DFT results

Compound, Case, Method, Remark, Result
OH-covered a-InGaZnO4 with 6.9 OH nm⁻², "reaction O-Ta(NMe2)4* + H2O → O-Ta(NMe2)3(OH)* + HNMe2 (co-reactant's ligand exchange; following O-H* + Ta(NMe2)5 → O-Ta(NMe2)4* + HNMe2; the grafted Ta is bonded to two O of the surface), 1.16 nm² cell", transition-state theory on rev-vdW-DF2//r2SCAN+rVV10, r2SCAN+rVV10 missed its lab check on barriers; a higher saddle may lie on the way; a lower path may exist; one patch of a glass that a learned potential made; the barrier may be largely the molecule's release from another site, "log rate (base 10, s⁻¹ per free site) with the gas at 1 Torr as the initial state, at 100 °C -6.1; log rate (base 10, s⁻¹ per free site) with the gas at 1 Torr as the initial state, at 200 °C -4.5; log rate (base 10, s⁻¹ per free site) with the gas at 1 Torr as the initial state, at 300 °C -3.5; log rate (base 10, s⁻¹ per free site) with the gas at 1 Torr as the initial state, at 400 °C -2.7; log10 k (s⁻¹) for barrier crossing from the adsorbed state, 100 °C -4.1; log10 k (s⁻¹) for barrier crossing from the adsorbed state, 200 °C -0.5"
Ge(111):H, "reaction Si2H6(g) + H* → Si2H5* + H2(g) (exchange with a surface group; the molecule's Si atom gives one of its own H atoms to the leaving group, and takes the surface's) at a surface Ge atom, 1.25 nm² cell", transition-state theory on ωB97M-V//r2SCAN+rVV10, not checked against measurements, "log rate (base 10, s⁻¹ per free site) with the gas at 1 Torr as the initial state, at 300 °C -13.0; log rate (base 10, s⁻¹ per free site) with the gas at 1 Torr as the initial state, at 400 °C -10.4; log rate (base 10, s⁻¹ per free site) with the gas at 1 Torr as the initial state, at 500 °C -8.4; log10 k (s⁻¹) for barrier crossing from the adsorbed state, 300 °C -5.3; log10 k (s⁻¹) for barrier crossing from the adsorbed state, 400 °C -2.5; log10 k (s⁻¹) for barrier crossing from the adsorbed state, 500 °C -0.4"
"Si(111), with one H on each top Si atom", "etch step (*Si)SiH3 + HF(g) → *SiH + SiH3F(g) (HF breaking the last Si-Si back bond), 1.15 nm² cell", transition-state theory on r2SCAN+rVV10, this method missed its lab check on barriers, "lg(r/s⁻¹) per free surface site at 25 °C, starting from the gas at a pressure of 1 Torr -17.9; lg(r/s⁻¹) per free surface site at 250 °C, starting from the gas at a pressure of 1 Torr -9.1; lg(r/s⁻¹) per free surface site at 600 °C, starting from the gas at a pressure of 1 Torr -4.3; log10 k (k in s⁻¹) at 25 °C, starting from the adsorbed state -11.3"
"H-precovered Si0.5Ge0.5(001)-(2×1), reaction site excepted, under −2.0% epitaxial strain to match Si", "reaction Ge2H6(g) → GeH3* + GeH3* (dissociative adsorption) at the two atoms of one dimer (bare Ge and bare Ge), 2.36 nm² cell", transition-state theory on RPBE//r2SCAN+rVV10, r2SCAN+rVV10 missed its lab check on barriers; one random arrangement of the alloy, "log rate (base 10, s⁻¹ per free site) with the gas at 1 Torr as the initial state, at 400 °C -7.3; log rate (base 10, s⁻¹ per free site) with the gas at 1 Torr as the initial state, at 600 °C -5.2; log rate (base 10, s⁻¹ per free site) with the gas at 1 Torr as the initial state, at 800 °C -3.9; log rate (base 10, s⁻¹ per free site) with the gas at 1 Torr as the initial state, at 1000 °C -3.0"
α-cristobalite SiO2(101) with 4.9 NH2 per nm², "reaction N-H* + Si2Cl6 → N-Si(SiCl3)Cl2* + HCl (first ligand exchange; SiCl3 = trichlorosilyl), 1.63 nm² cell", transition-state theory on HSE06-D3(BJ)//r2SCAN+rVV10, "r2SCAN+rVV10 missed its lab check on barriers; a higher saddle may lie on the way; the products lie above the transition state; the surface is metastable, as it has a lower form", "log rate (base 10, s⁻¹ per free site) with the gas at 1 Torr as the initial state, at 300 °C 4.4; log rate (base 10, s⁻¹ per free site) with the gas at 1 Torr as the initial state, at 400 °C 3.6; log10 k (s⁻¹) for barrier crossing from the adsorbed state, 100 °C 8.4; log10 k (s⁻¹) for barrier crossing from the adsorbed state, 200 °C 9.3; log10 k (s⁻¹) for barrier crossing from the adsorbed state, 300 °C 10.0; log10 k (s⁻¹) for barrier crossing from the adsorbed state, 400 °C 10.4"
β-Si3N4(0001) with 6.0 NH2 and 6.0 NH per nm², "etch step (*N)2(*NH)GeF + HF(g) → (*N)2GeF2···*NH2 (HF adding across the Ge-N back bond (to *NH); Ge in place of the reacting Si atom), 1.50 nm² cell", transition-state theory on rev-vdW-DF2//r2SCAN+rVV10, r2SCAN+rVV10 missed its lab check on barriers; a higher saddle may lie on the way, log10 of the rate of passage through the TS in s⁻¹ per free site from the gas-phase reactant at 1 Torr and 250 °C -1.1; log10 of the rate of passage through the TS in s⁻¹ per free site from the gas-phase reactant at 1 Torr and 600 °C 0.3; log₁₀ of the surface reaction rate constant k (s⁻¹) from the adsorbed state at 25 °C -5.0; log₁₀ of the surface reaction rate constant k (s⁻¹) from the adsorbed state at 250 °C 2.5; log₁₀ of the surface reaction rate constant k (s⁻¹) from the adsorbed state at 600 °C 6.5
clean Si(001)-2x1, "reaction AsH3(g) → AsH2* + H* (dissociative adsorption; AsH2 goes to the Si atom and H to the Sn atom) at the two atoms of one dimer (bare Si and bare Sn), 2.36 nm² cell", transition-state theory on r2SCAN+rVV10, this method missed its lab check on barriers; a lower path may exist, "log rate (base 10, s⁻¹ per free site) with the gas at 1 Torr as the initial state, at 400 °C 3.6; log rate (base 10, s⁻¹ per free site) with the gas at 1 Torr as the initial state, at 600 °C 3.4; log rate (base 10, s⁻¹ per free site) with the gas at 1 Torr as the initial state, at 800 °C 3.2; log rate (base 10, s⁻¹ per free site) with the gas at 1 Torr as the initial state, at 1000 °C 3.2; log10 k (s⁻¹) for barrier crossing from the adsorbed state, 400 °C 6.3; log10 k (s⁻¹) for barrier crossing from the adsorbed state, 600 °C 7.8"
TiO2 termination of the clean tetragonal SrTiO3(001) surface, "etch step Cl2(g) → Cl (on 1 O and 1 Ti) + Cl (on 1 Ti) (Cl2 breaking its Cl-Cl bond), 1.21 nm² cell", transition-state theory on rev-vdW-DF2//r2SCAN+rVV10, not checked against measurements; a lower path may exist, "lg(r/s⁻¹) per free surface site at 250 °C, starting from the gas at a pressure of 1 Torr 4.2; lg(r/s⁻¹) per free surface site at 600 °C, starting from the gas at a pressure of 1 Torr 3.3; log10 k (k in s⁻¹) at 25 °C, starting from the adsorbed state 7.0; log10 k (k in s⁻¹) at 250 °C, starting from the adsorbed state 9.1; log10 k (k in s⁻¹) at 600 °C, starting from the adsorbed state 10.3"
bare bixbyite In2O3(111), "etch step CF4(g) → CF3 (on 1 O) + F (on 2 In) (CF4 breaking its C-F bond), 1.78 nm² cell", transition-state theory on rev-vdW-DF2//r2SCAN+rVV10, not checked against measurements, log10 of the rate of passage through the TS in s⁻¹ per free site from the gas-phase reactant at 1 Torr and 25 °C -26.4; log10 of the rate of passage through the TS in s⁻¹ per free site from the gas-phase reactant at 1 Torr and 250 °C -14.1; log10 of the rate of passage through the TS in s⁻¹ per free site from the gas-phase reactant at 1 Torr and 600 °C -7.3; log₁₀ of the surface reaction rate constant k (s⁻¹) from the adsorbed state at 25 °C -19.7; log₁₀ of the surface reaction rate constant k (s⁻¹) from the adsorbed state at 250 °C -6.1
bare Ti(0001), "etch step CHF3(g) → CHF (on 3 Ti) + 2 F (each on 3 Ti) (CHF3 breaking its C-F bond), 1.19 nm² cell", transition-state theory on r2SCAN+rVV10, not checked against measurements; r2SCAN+rVV10's magnetism here may be an artefact, "lg(r/s⁻¹) per free surface site at 25 °C, starting from the gas at a pressure of 1 Torr -4.9; lg(r/s⁻¹) per free surface site at 250 °C, starting from the gas at a pressure of 1 Torr -1.6; lg(r/s⁻¹) per free surface site at 600 °C, starting from the gas at a pressure of 1 Torr 0.4; log10 k (k in s⁻¹) at 25 °C, starting from the adsorbed state 2.6; log10 k (k in s⁻¹) at 250 °C, starting from the adsorbed state 6.8"
"GaAs(100)-(2×2), ending in As dimers with one H each", "etch step *AsH + HBr(g) → Br (on 2 Ga) + *AsH-H (HBr splitting its H-Br bond), 1.28 nm² cell", transition-state theory on ωB97M-V//r2SCAN+rVV10, not checked against measurements, "lg(r/s⁻¹) per free surface site at 25 °C, starting from the gas at a pressure of 1 Torr -6.9; lg(r/s⁻¹) per free surface site at 250 °C, starting from the gas at a pressure of 1 Torr -2.6; lg(r/s⁻¹) per free surface site at 600 °C, starting from the gas at a pressure of 1 Torr -0.2; log10 k (k in s⁻¹) at 25 °C, starting from the adsorbed state -2.3; log10 k (k in s⁻¹) at 250 °C, starting from the adsorbed state 4.1; log10 k (k in s⁻¹) at 600 °C, starting from the adsorbed state 7.6"
bare monoclinic HfO2(-111), "etch step CH3F(g) → CH3 (on 1 O) + F (on 1 Hf) (CH3F breaking its C-F bond), 1.31 nm² cell", transition-state theory on ωB97M-V//r2SCAN+rVV10, not checked against measurements, "lg(r/s⁻¹) per free surface site at 250 °C, starting from the gas at a pressure of 1 Torr -6.6; lg(r/s⁻¹) per free surface site at 600 °C, starting from the gas at a pressure of 1 Torr -3.1; log10 k (k in s⁻¹) at 25 °C, starting from the adsorbed state -14.6; log10 k (k in s⁻¹) at 250 °C, starting from the adsorbed state -3.2; log10 k (k in s⁻¹) at 600 °C, starting from the adsorbed state 2.9"
"Si0.75Ge0.25(001) 2×1, H-covered, strained to Si, −1.0%", "reaction SiH4(g) + H* → SiH3* + H2(g) (exchange with a surface group; the molecule's Si atom gives one of its own H atoms to the leaving group, and takes the surface's) at a surface Si atom, 2.36 nm² cell", transition-state theory on HSE06-D3(BJ)//r2SCAN+rVV10, not checked against measurements; one random arrangement of the alloy, "log rate (base 10, s⁻¹ per free site) with the gas at 1 Torr as the initial state, at 400 °C -10.8; log rate (base 10, s⁻¹ per free site) with the gas at 1 Torr as the initial state, at 600 °C -7.1; log rate (base 10, s⁻¹ per free site) with the gas at 1 Torr as the initial state, at 800 °C -4.8; log rate (base 10, s⁻¹ per free site) with the gas at 1 Torr as the initial state, at 1000 °C -3.1; log10 k (s⁻¹) for barrier crossing from the adsorbed state, 400 °C -4.0; log10 k (s⁻¹) for barrier crossing from the adsorbed state, 600 °C 0.0"
otherwise H-passivated 4H-SiC (000-1) surface, "reaction H(g) + F* → HF(g) (abstraction by a radical) at a surface C atom, a neighbouring C bears H, 0.98 nm² cell", transition-state theory on RPBE//r2SCAN+rVV10, r2SCAN+rVV10 missed its lab check on barriers, lg(r/s⁻¹) per vacant site for reaction from the gas phase at 1100 °C and 1 Torr 4.4; lg(r/s⁻¹) per vacant site for reaction from the gas phase at 1350 °C and 1 Torr 4.7; lg(r/s⁻¹) per vacant site for reaction from the gas phase at 1600 °C and 1 Torr 4.9
H-covered (0001) surface of GaN, "reaction Al(CH3)3(g) + H* → Al(CH3)2* + CH4(g) (exchange with a surface group; the molecule's C atom bonds to the surface group's H atom, and the rest of the molecule stays on the surface) at a surface Ga atom, H on three top atoms in four, 1.05 nm² cell", transition-state theory on RPBE//r2SCAN+rVV10, not checked against measurements; other bonds change too, "log rate (base 10, s⁻¹ per free site) with the gas at 1 Torr as the initial state, at 700 °C -8.7; log rate (base 10, s⁻¹ per free site) with the gas at 1 Torr as the initial state, at 900 °C -7.2; log rate (base 10, s⁻¹ per free site) with the gas at 1 Torr as the initial state, at 1100 °C -6.2"